First-principles data

Compound; Space group; Case; Method; Remark; Result
Al(CH3O)I* → Al(CH3O)* + I* on the Al-terminated Al3Ta(110) surface; -; -; harmonic transition-state theory on r²SCAN+rVV10//rev-vdW-DF2; "the same calculation in rev-vdW-DF2 missed its lab check on barriers; the surface itself rearranges"; "log10 k_fwd (s⁻¹) at 200 °C 1.5; log10 k_fwd (s⁻¹) at 300 °C 3.4; log10 k_fwd (s⁻¹) at 400 °C 4.7"
N-doped amorphous In-Zn-O (one N_O, In:Zn = 1:3); -; at an O site originally bonded to Zn at 1.95 Å, Zn at 1.99 Å, Zn at 2.04 Å, In at 2.08 Å, Fermi level at the conduction band minimum, against ½N2 and ½O2; HISS; "a learned potential made the glass; not checked against measurements, and a related check on crystals missed; a single hole may be bound too weakly; one site in one model; may include the glass's own relaxation"; formation energy of the defect in the 0 charge state 4.95 eV
palladium monosilicide (PdSi); Pnma; missing Si atom; DFT-PBEsol; the same calculation in r2SCAN missed its lab check on diffusion in compounds; effective formation energy at 300 °C and exact stoichiometry 0.95 eV
gaseous AlBrI2; -; name: bromodiiodoaluminium; B2GP-PLYP-D3(BJ)//ωB97X-D3(BJ); -; "vertical IE 9.69 eV; adiabatic ionization energy 9.41 eV"
m-hafnium dioxide; -; Si incorporated on the Hf sublattice, in its lowest form at each charge; DFT-HSE06; not checked against measurements; "charge-state +1 relaxation volume, Fermi level pinned to the valence band edge -3.4 Å3; relaxation volume in charge state +1 with the Fermi level at the conduction band minimum -3.4 Å3"
trimolybdenum silicide (Mo3Si); Pm-3n; anti-site disordering, long-range order parameter 0.50, where 1 is ordered and 0 random, atoms at rest, averaged over directions; PBEsol + Kubo-Greenwood; not checked against measurements; electrical resistivity in the T → 0 limit 101 uOhm cm
amorphous organosilicate dielectric (SiCOH) containing one -CH3 group per silicon atom (simulated as Si22C22O33H66); -; reaction Si-O + H2 → Si-H + H-O of one molecule with one Si-O bond, at one 1.63 Å bond picked for a low transition state, with the attacked Si bonded to 3 O and 1 C, and the leaving O to 2 Si at an angle of 132° to the bond, with the molecule beside it, before it reacts; r²SCAN+rVV10; the glass is a bond-switching model; "Bader atomic charge Q of the attacked silicon centre 3.16 e; partial charge (Bader) on the leaving O -1.64 e; partial charge (Bader) on the attacking H of the molecule -0.02 e; net atomic charge of the transferred H from Bader analysis 0.02 e"
bare NiSi(010) surface, indexed in Pnma with b as the shortest axis; -; butanethiol adsorbed, 1.13 nm² cell; rev-vdW-DF2//r²SCAN+rVV10; "not checked against measurements; the slab has a lower form"; molecular E_ads, negative for exothermic adsorption -1.17 eV
the gas-phase reaction TeMe(nPr) → TeMe + nPr; -; -; CCSD(T)//PBE0-D3(BJ); spin-orbit coupling is treated only roughly; ΔH_diss(298 K) of the bond 217.7 kJ/mol
aqueous-phase reaction of [Cu(H2O)4]⁺ with C2F3O2⁻ giving [Cu(C2F3O2)(H2O)3] + H2O; -; ligand, in any protonation state: trifluoroacetate; ωB97M-V/C-PCM//B3LYP-D4 with no outer waters; the same calculation in ωB97M-V/SMD missed its lab check; lg K for complex formation at 25 °C 2.7
a-SiO2 (4.1 OH/nm²); -; "C atom (in a molecule with no bond to the surface; bonded to H and 2 C; one of 4 alike) of intact adsorbed benzotriazole, coverage 0.69 per nm²"; r²SCAN+rVV10; "one small patch, and a learned potential made the glass; the surface is metastable, as it has a lower form"; "C-H bond distance 1.08 Å; shortest C–C bond length 1.38 Å; longest C–C bond length 1.41 Å; height above the topmost non-hydrogen atom of the adsorbate-free surface -1.4 Å"
AlN(10-10), with one NH2 on each top Al and one H on each top N; -; "band of the antisymmetric C-H stretch of CH3 bonded to N (the higher in wavenumber of 2 such; 3 modes per cell) at the reacting site after the step N-H* + Hf(NMe2)4 → N-Hf(NMe2)3* + HNMe2, 0.9 nm² cell"; DFT-PBEsol; the product may have lower forms; d_avg of the bonds involved in the stretching mode 1.107 Å
Al_In + H near the interface of amorphous Al2O3 on amorphous In3GaZn2O8; -; 6.6 Å into the amorphous In3GaZn2O8 from interface 1; DFT-HSE06; "one site in one model; not checked against measurements"; "energy to release H to an interstitial site 5.3 Å into amorphous In3GaZn2O8, Fermi level at mid-gap of amorphous In3GaZn2O8 -0.27 eV; binding energy (positive if bound) relative to interstitial H 5.3 Å into the amorphous In3GaZn2O8, Fermi level at the CBM of amorphous In3GaZn2O8 -0.27 eV"
gas-phase dissociation GaCl2(SMe) → GaCl(SMe) + Cl; -; -; ωB97M-V//ωB97X-D3(BJ); not checked against measurements; bond dissociation energy D_0 4.22 eV
reaction RuCp2* → Ru(cyclo[CCHCHCHCH])(Cp)* + H* on Ru(0001) precovered with 7.5 NH per nm²; -; 1.59 nm² cell; r²SCAN+rVV10//rev-vdW-DF2; the same calculation in rev-vdW-DF2 missed its lab check on clean surfaces' barriers; forward barrier Ea,fwd, referenced to the adsorbed reactant 0.42 eV
silicon (Si); Fd-3m; under a constant hydrostatic tension of 2 GPa; DFT-r2SCAN; -; length of lattice vector a 5.479 Å
bilayer-stepped 4H-SiC(000-1), otherwise H-saturated; -; "reaction C2H5* → H* + C2H4(g) (β-hydride elimination; the group's β H atom goes to the Si atom that bore the alkyl) at two neighbouring atoms of a step's edge (Si-C2H5 and Si-H), 2.62 nm² cell"; r²SCAN+rVV10; -; "change in activation barrier due to zero-point energy -0.15 eV; zero-point correction to ΔE_rxn, to the separated products -0.18 eV"
wurtzite GaN; P63mc; Si on Ga's site next to a vacancy of N, net spin 1 μB at charge +3 and 0 μB at charge +2, in a metastable form at charge +2; HISS; "one charge is never the lowest (negative U); the pair isn't bound at some charges; from an extrapolated curve; such barriers missed their lab check, and real ones can be far lower"; Eb,n (classical, CC diagram, q = +3 before capture) 1.21 eV
vacant Rh site at the Si-terminated (001) facet of RhSi (structure type MnP); -; ideal cut, lowest-energy termination; r²SCAN + transition-state theory with r²SCAN vibrations; "this method missed its lab check on pure metals' adatoms; a lower path may exist; may depend on the cell's size; this ideal face wouldn't be stable in equilibrium"; log10 of the defect diffusion coefficient in cm²/s at 300 °C perpendicular to [010] -11.8
monoclinic zirconium oxide; P2_1/c; fourfold O site; DFT-r2SCAN; -; "minimum oxygen–zirconium separation r_min 2.15 Å; bond-stretching force constant k between O and its nearest Zr neighbor 3.5 eV/Å²; distance between O and its 2nd closest neighboring Zr atom 2.18 Å; radial O–Zr force constant kr (2nd closest neighbouring Zr atom) 3.3 eV/Å²; interatomic distance r(O–Zr) to the 3rd closest Zr atom 2.26 Å; O–Zr bond-stretching force constant k (3rd closest Zr atom) 1.2 eV/Å²"
scission of the Si-N bond of SiF3-N(SiH3)2 (a Si3N4 model cluster) by OH⁻ in aqueous solution; -; 3 further explicit waters, etchant at 1 mol/L, an alternative to the lowest path found, associative path; LC-ωPBE-D3(BJ)/SMD//B3LYP-D4; "this method missed its lab check; rough, as a constrained structure stands in for a saddle; ωB97M-V's Si-N barriers are far below those from measured etch rates"; ΔG‡ at 25 °C (maximum rise in G from the reactants or any prior minimum) 80.5 kJ/mol
bare Cr2O3(01-12); -; reaction Cr* + CH3SH(g) → Cr(SCH3)* + H* (on O) at a top Cr atom (originally bonded to 5 O), 1.32 nm² cell; RPBE//r²SCAN+rVV10; not checked against measurements; reaction energy of the ligand's uptake -0.42 eV
an O vacancy near the interface of amorphous HfO2 on amorphous InGaZn4O7; -; 0.6 Å into the amorphous InGaZn4O7 from interface 1, total charge 0, reaction: the O vacancy + H2 → 2 H on its cations; r²SCAN+rVV10; "one path at one site in one model; the H2 is bound to the site; the products have a lower arrangement; not checked against measurements"; ETS − EFS 1.35 eV
an O vacancy near the interface of amorphous HfO2 on monolayer MoS2; -; 1.1 Å into the amorphous HfO2 from interface 1; HSE06+D3(BJ); "one site in one model; one charge is only metastable; the defect moves or rebonds away from this site; a lower structure may be missing; this method missed its lab check"; (+2/0) charge transition level above the VBM of monolayer MoS2 3.26 eV
gas-phase dissociative electron attachment e⁻ + AlMe(OSiH3) → Al(OSiH3) + CH3⁻; -; -; r²SCAN-D4//ωB97X-D3(BJ); not checked against measurements; thermochemical threshold at 0 K 1.64 eV
electron-attachment-induced fragmentation of vapor-phase CCl2I2 into CCl2I⁻ and neutral I; -; -; ωB97M-V//ωB97X-D3(BJ); not checked against measurements; thermochemical threshold at 0 K -0.60 eV
amorphous La2O3 on an amorphous SiO2 substrate; -; "O atom (bonded to 2 Si at 1.67 Å and 1 La at 2.76 Å; 2.5 Å into the amorphous SiO2 from the interface) in a stack"; PBEsol ΔSCF on HSE06 geometries; "atoms' shifts narrowly missed their lab check; one small model of the interface; includes this model's interface dipole"; "O 1s binding energy shift relative to the average inside the amorphous La2O3 4.00 eV; O 1s binding energy shift without final-state screening, measured from the average line inside the amorphous La2O3 2.25 eV; screening contribution to the O 1s binding energy shift relative to the average in the amorphous La2O3 interior 1.75 eV"
SrPtGe3; I4mm; r2SCAN structure; LAK; -; "G/A (ballistic) across (001) 0.367 ×10¹⁵ S/m²; G/A (ballistic) across (100) 0.449 ×10¹⁵ S/m²; G/A (ballistic) across (110) 0.442 ×10¹⁵ S/m²; G/A (ballistic) across (101) 0.445 ×10¹⁵ S/m²; G/A (ballistic) across (111) 0.441 ×10¹⁵ S/m²"
a-In–Ga–Zn–O with cation ratio In:Ga:Zn = 5:1:3; -; "O atom (neighbours In at 2.07 Å (which has 5 O), In at 2.09 Å (6 O), In at 2.20 Å (6 O); 3.6 Å from the defect) at an O vacancy (charge 0; the missing O was bonded to 2 In, 1 Ga and 1 Zn; nearest metals In at 1.6 Å, In at 2.0 Å, Zn at 2.5 Å, Ga at 2.8 Å and Zn at 3.6 Å)"; r²SCAN with a full core hole; "such values missed their lab check; a learned potential made the glass"; "chemical shift of the O K absorption edge onset vs. the same atom with the defect absent -0.59 eV; defect-induced shift of the same atom's O K-edge absorption centroid 0.13 eV"
reaction Mo(N(CH3)2)4* → Mo(N(CH3)2)3* + N(CH3)2* on Si-terminated tetragonal MoSi2(112); -; -; harmonic transition-state theory on RPBE//rev-vdW-DF2; "the path may rise further; the barrier may be too low, as DFT didn't follow the whole path; only an estimate, as no saddle converged; the reactant is unbound in this method, so this means little"; "log10 k_fwd (s⁻¹) at 200 °C 5.0; log10 k_fwd (s⁻¹) at 300 °C 6.2; log10 k_fwd (s⁻¹) at 400 °C 7.1"
gas-phase cleavage of P(SiH3)3⁺ into P(SiH3)2 and SiH3 with charge retention on SiH3; -; -; ωB97M-V//ωB97X-D3(BJ); not checked against measurements; 0 K dissociation energy 2.92 eV
EtOH adsorbed on amorphous InGaZnO4 with 6.9 OH per nm²; -; coverage 0.86 per nm², intact; rev-vdW-DF2//r²SCAN+rVV10; "not checked against measurements; one small patch, and a learned potential made the glass; the surface is metastable, as it has a lower form"; adsorbate binding energy Eb (more negative = stronger binding) -0.89 eV